Calculated properties

- the gas-phase ion-pair formation e⁻ + GeHFCl → GeFCl⁺ + H⁻ + e⁻: r²SCAN-D4//ωB97X-D3(BJ) (remark: not checked against measurements) thermochemical reaction threshold ΔE(0 K) 11.19 eV
- gas-phase dissociative ionization e⁻ + GeH2(PMe3) → GeH2⁺ (as loosely held pieces) + PMe3 + 2 e⁻: B2GP-PLYP-D3(BJ)//ωB97X-D3(BJ) (remark: not checked against measurements) thermochemical reaction threshold ΔE(0 K) 10.28 eV
- process AlH2(NH2)(g) + e⁻ → AlH(NH2)(g) + H⁺(g) + 2e⁻: CCSD(T)//ωB97X-D3(BJ) (remark: not checked against measurements) thermochemical reaction threshold ΔE(0 K) 17.26 eV
- gas-phase ion-pair formation e⁻ + Hf(OiPr)2 → Hf(OiPr)⁺ + OiPr⁻ + e⁻: PBE0-D3(BJ)//ωB97X-D3(BJ) (remark: not checked against measurements) thermochemical reaction threshold ΔE(0 K) 9.40 eV
- gas-phase dissociative electron attachment e⁻ + MoCl(PMe3)2 → Mo(PMe3)2 + Cl⁻: B2GP-PLYP-D3(BJ)//ωB97X-D3(BJ) (remark: not checked against measurements) thermochemical reaction threshold ΔE(0 K) 1.55 eV
- process CH3CHF2(g) + e⁻ → CHF2CH2⁺(g, rearranged) + H(g) + 2e⁻, parent molecule: 1,1-difluoroethane: PBE0-D3(BJ)//ωB97X-D3(BJ) thermochemical reaction threshold ΔE(0 K) 11.84 eV
- gas-phase ion-pair formation e⁻ + PN → P⁻ + N⁺ + e⁻, parent molecule: phosphorus mononitride: PBE0-D3(BJ)//ωB97X-D3(BJ) (remark: not checked against measurements) thermochemical reaction threshold ΔE(0 K) 19.83 eV
- gas-phase ion-pair formation e⁻ + AlMe(OtBu) → AlMe⁺ + OtBu⁻ + e⁻: B2GP-PLYP-D3(BJ)//ωB97X-D3(BJ) (remark: not checked against measurements) thermochemical reaction threshold ΔE(0 K) 9.38 eV
- gas-phase electron–PtOF collision process yielding the PtO⁺ fragment ion, a neutral F atom and 2 free electrons: PBE0-D3(BJ)//ωB97X-D3(BJ) (remark: not checked against measurements; a ground state's spin is unsure) thermochemical reaction threshold ΔE(0 K) 13.69 eV
- the gas-phase dissociative ionization e⁻ + BH2(PH3) → BH(PH3) + H⁺ + 2 e⁻: CCSD(T)//ωB97X-D3(BJ) (remark: not checked against measurements) thermochemical reaction threshold ΔE(0 K) 17.79 eV
- gas-phase ion-pair formation e⁻ + GaMe(NCO) → GaMe⁺ + NCO⁻ + e⁻: ωB97M-V//ωB97X-D3(BJ) (remark: not checked against measurements) thermochemical reaction threshold ΔE(0 K) 7.14 eV
- gas-phase dissociative electron attachment e⁻ + Cu(NEt2) → Cu⁻ + NEt2: ωB97M-V//ωB97X-D3(BJ) (remark: not checked against measurements) thermochemical reaction threshold ΔE(0 K) 0.88 eV
- electron-impact dissociative attachment of RuFCl3 gas forming RuFCl2 and Cl⁻: B2GP-PLYP-D3(BJ)//ωB97X-D3(BJ) (remark: not checked against measurements; a ground state's spin is unsure; an electronic state is unsure) thermochemical reaction threshold ΔE(0 K) -1.04 eV
- the gas-phase dissociative electron attachment e⁻ + TaCl4(acac) → TaCl3(acac)⁻ + Cl, acac: acetylacetonato: B2GP-PLYP-D3(BJ)//ωB97X-D3(BJ) (remark: not checked against measurements) thermochemical reaction threshold ΔE(0 K) 2.36 eV
- gas-phase ion-pair formation e⁻ + SnMe2(OH)2 → SnMe(OH)2⁺ + CH3⁻ + e⁻: B2GP-PLYP-D3(BJ)//ωB97X-D3(BJ) (remark: not checked against measurements) thermochemical reaction threshold ΔE(0 K) 10.08 eV
- gas-phase electron–AsF2 collision process yielding the AsF⁺ fragment ion, a neutral F atom and 2 free electrons: B2GP-PLYP-D3(BJ)//ωB97X-D3(BJ) (remark: not checked against measurements) thermochemical reaction threshold ΔE(0 K) 13.82 eV